Computed values

DFT-r2SCAN predicts that Y2Cu3Zn4Al in P-4m2, No. 115 has a states at the Fermi level of 0.50 per eV per atom.

DFT-r2SCAN gives MgMn6Si6 in P6/mmm, No. 191 a states at the Fermi level of 0.44 per eV per atom.